crystal & space group & system & theory & remark & substitution energy [eV] \\
\hline
rhombohedral GaP & R3m & cadmium-on-gallium substitution (Cd$_\text{Ga}$), under +1.6% of biaxial strain in the (111) plane, 1 in 16 & PET-OMAD-S (machine-learned potential) & - & 1.13 \\
CdCl$_2$ & - & sulfur-on-chlorine substitution (S$_\text{Cl}$) in a sheet, 1 in 24 & r2SCAN & - & 2.70 \\
hexagonal TiMoS$_2$Te$_2$ & P$\bar{6}$m2 & antimony-on-tellurium substitution (Sb$_\text{Te}$), 1 in 8 & LDA & doubtful: it includes the strain energy of another functional's geometry & 0.90 \\
trigonal InGaAlN$_3$ & P3m1 & cadmium-on-indium substitution (Cd$_\text{In}$) (site 1 of 2), 1 in 6 & PBE & doubtful: it includes the strain energy of another functional's geometry & 1.56 \\
trigonal Zr$_2$NbN$_3$ & P$\bar{3}$m1 & oxygen-on-nitrogen substitution (O$_\text{N}$) (next to 6 Zr), 1 in 12 & MACE-MPA-0 (machine-learned potential) & - & -1.61 \\
Ti3C2Si & P63/mmc & P substituting for C, 1 in 16 & MACE-MPA-0 (machine-learned potential) & - & 1.16 \\
rhombohedral ZrNbC$_2$ & R$\bar{3}$m & manganese-on-niobium substitution (Mn$_\text{Nb}$), 1 in 7 & LAK & doubtful: it includes the strain energy of another functional's geometry & 3.84 \\
LiScS2 & R-3m & P substituting for S, 1 in 26 & RPBE & doubtful: it includes the strain energy of another functional's geometry & 2.99 \\
orthorhombic Ba$_3$HfTi$_2$O$_9$ & Cmm2 & phosphorus-on-oxygen substitution (P$_\text{O}$) (next to 2 Hf), 1 in 18 & BLYP & doubtful: it includes the strain energy of another functional's geometry & 7.54 \\
tetragonal Ba$_2$ZrSnO$_6$ & P4/mmm & lutetium-on-barium substitution (Lu$_\text{Ba}$), 1 in 6 & PW91 & doubtful: it includes the strain energy of another functional's geometry & 1.05 \\
CaS & F-43m & Se substituting for S, 1 in 16 & WC & doubtful: it includes the strain energy of another functional's geometry & 0.35 \\
K2TaBiO6 & Fm-3m & H substituting for O, 1 in 18 & PBE & doubtful & 1.98 \\
cubic PtCu$_3$ & Pm$\bar{3}$m & zinc-on-platinum substitution (Zn$_\text{Pt}$), 1 in 8 & optB86b-vdW & doubtful: it includes the strain energy of another functional's geometry & 0.05 \\
cubic Ba$_2$ZrTiO$_6$ & Fm$\bar{3}$m & lead-on-barium substitution (Pb$_\text{Ba}$), 1 in 8 & PET-MAD-S 1.6 (machine-learned potential) & - & 4.56 \\
Li4Rh2HgSi & R3m & Ge substituting for Si, 1 in 4 & LDA & - & 0.24 \\
orthorhombic CuSe$_2$ & - & silver-on-copper substitution (Ag$_\text{Cu}$), 1 in 8 & PET-MAD-S 1.6 (machine-learned potential) & - & 0.21 \\